Calculated properties

We ran r2SCAN+rVV10 on a surface Mo atom (bonded to 10 Mo, and to Si of the adsorbate; level with the adsorbate-free surface's top heavy atom; one of 2 alike) beside the adsorbed product of the step SiMe3* → SiMe2* + Me* (earlier: SiMe3(NMe2) dissociates at its bond to NMe2) on bare Mo(110) surface (θ = 0.89 nm⁻²) (remark: the product may have lower forms) and found that its Mo-Mo bond length (min) is 2.65 angstrom, its Mo-Mo bond length (max) is 3.21 angstrom and its bond length between surface Mo and adsorbate Si is 2.51 angstrom.